Calculated properties

trigonal Rb3InV2O8 [P-3m1], gap: HSE06, wavelength: 589, thickness: 500 | r2SCAN with independent particles and HSE06's gap, at 589 nm | n at 589 nm (for ħω < direct Eg): 1.88 | optical birefringence at λ = 589 nm (provided ħω is below the direct bandgap): 0.052
Al2Te3 [Cc], gap: HSE06, wavelength: 589, thickness: 500 | r2SCAN+rVV10 with independent particles and HSE06's gap, at 589 nm | n at 589 nm (for ħω < direct Eg): 3.01 | optical birefringence at λ = 589 nm (provided ħω is below the direct bandgap): 0.080
rhombohedral NaGeCl3 [R-3], gap: G0W0, wavelength: 589, thickness: 500 | r2SCAN+rVV10 with independent particles and G0W0's gap, at 589 nm | n at 589 nm (for ħω < direct Eg): 1.79 | optical birefringence at λ = 589 nm (provided ħω is below the direct bandgap): 0.039
tetragonal Pb2Hg4CdF10 [I4/mmm], gap: HSE06, wavelength: 589, thickness: 500 | r2SCAN with independent particles and HSE06's gap, at 589 nm | n at 589 nm (for ħω < direct Eg): 2.02 | optical birefringence at λ = 589 nm (provided ħω is below the direct bandgap): 0.292